At the PBE level, Na2VAlO4 in C2/m (spins alternating (110) planes) shows a density of states within about 0.4 eV of the Fermi energy of 0.375 states/eV per atom, a largest single-site spin moment (m_max) of 1.388 μB and a ΔE with respect to the FM-initialized state of 109.7 meV per V atom.